DFT-HSE06 predicts that F on Te's site in Mg3CdTe4 [P-43m] (an ordered alloy, with the pure elements as reservoirs) (remark: not checked against measurements) has a formation energy for E$_{F}$ in the middle of the band gap of -2.38 eV, a favored charge state for the Fermi level at the gap center of 1 e, a defect formation energy at the valence band maximum (q = +1) of -3.76 eV and a defect formation energy at the valence band maximum (q = -1) of 0.11 eV.
DFT-HSE06 gives a Ni$_{\mathrm{i}}$ center in alpha-As$_{2}$Te$_{3}$ (chemical potentials referenced to the elemental phases) (remark: a lower state may be missing; a hybrid suits this metal reservoir poorly; not checked against measurements) a formation energy for E$_{F}$ in the middle of the band gap of 0.09 eV, a favored charge state for the Fermi level at the gap center of 0.00 e, a defect formation energy at the valence band maximum (q = +1) of -0.12 eV and a defect formation energy at the valence band maximum (q = 0) of 0.09 eV.